DFT results

When HgMg2Se4Zn (#121) is calculated with the study of doping limits (r2SCAN+rVV10, against HSE06's band edges), the CBM energy minus n-type Fermi-level pinning energy is -0.06 eV and the p-type pinning energy relative to the VBM is 0.20 eV.
We ran the study of doping limits (r2SCAN+rVV10, against HSE06's band edges) on ScAlCO (R-3m) and found that its CBM energy minus n-type Fermi-level pinning energy is -0.339 eV and its p-type pinning energy relative to the VBM is 0.04 eV.